We ran HSE06 hybrid DFT on Ag1 In3 P2 Te2 (space group P$\bar{4}$m2, #115) and found that its calculated smallest direct band-gap energy E$_{g}$,dir is 0.71 eV, its theoretical density is 5.40 g/cm3 and its formation energy ΔE$_{cp}$ relative to the most competing phases is 29 meV atom⁻¹.
When Cd1 O5 Zn4 (space group Cmc2$_{1}$, #36) is calculated with r2SCAN meta-GGA, the calculated smallest direct band-gap energy E$_{g}$,dir is 0.89 eV.
We ran r2SCANh on Ba1 Pd2 S4 (space group P2$_{1}$/m, #11) and found that its calculated smallest direct band-gap energy E$_{g}$,dir is 1.92 eV, its bandgap calculated with spin–orbit coupling (SOC) is 1.68 eV, its theoretical density is 5.07 g/cm3 and its formation energy ΔE$_{cp}$ relative to the most competing phases is -25 meV atom⁻¹.
We ran HSE06 hybrid DFT on Cd1 Mg2 O4 Zn1 (space group I$\bar{4}$2m, #121) and found that its calculated smallest direct band-gap energy E$_{g}$,dir is 3.00 eV, its bandgap calculated with spin–orbit coupling (SOC) is 2.99 eV, its theoretical density is 4.69 g/cm3 and its formation energy ΔE$_{cp}$ relative to the most competing phases is 76 meV atom⁻¹.